crystal	space group	system	theory	result
K3Sc7Zr3S15	Cm	(152) surface	DFT (r2SCAN)	surface energy σ 0.51 J/m^2
BaCs₈Ni₅Te₁₀	Cm	-	r²SCAN+rVV10	net magnetic moment μ 0.00 Bohr magnetons per atom
CKO₂Ti₂	P6₃/mmc	(0001)-oriented surface	DFT (r2SCAN)	surface energy σ 0.56 J/m^2
Mg4RuRh6P6	Im-3m	-	DFT (PBEsol)	mean atomic volume 13.9 Å³ per atom
ThCo	Cmcm	-	r²SCAN+rVV10	bulk modulus B 109 GPa
B₂BaO₈Si₂	Pnma	-	hybrid DFT (HSE06)	computed VBM–CBM gap 7.52 eV
Mo₃O₁₂Rh₂	R3̄	-	r²SCAN+U	mean atomic volume 16.8 Å³ per atom
Y3Co8Ge	P63/mmc	compare: mixture	LDA against the same mixture relaxed again	ΔE_LDA vs. competing-phase mixture -18 meV/atom